the reaction Ru(EtCp)2* → Ru(EtCp)* + (EtCp)* on Ru(0001) precovered with 5.0 O per nm² (cell cross-section 1.59 nm^2) was studied in harmonic transition-state theory on rev-vdW-DF2 (remark: this method missed its lab check on clean surfaces' barriers; a lower path, on which other bonds change too, may exist; the path may rise further; only an estimate, as no saddle converged; may be too fast, as any rise to the separated fragments isn't counted), where its log10 of the forward rate constant in s⁻¹ (200 °C) equals -4.7, its log10 of the forward rate constant in s⁻¹ (300 °C) equals -1.6 and its log10 of the forward rate constant in s⁻¹ (400 °C) equals 0.6.

Within harmonic transition-state theory on RPBE//rev-vdW-DF2, C6H6* + O* → cyclo[CCHCHCHCHCH]* + OH* on the Mo(110) surface is found to have a log10 of the forward rate constant in s⁻¹ (200 °C, per site at unit coverages) of -3.0, a log10 of the forward rate constant in s⁻¹ (300 °C, per site at unit coverages) of -0.3, a log10 of the forward rate constant in s⁻¹ (400 °C, per site at unit coverages) of 1.7 and a log10 of the backward rate constant in s⁻¹ (300 °C, per site at unit coverages) of 11.6.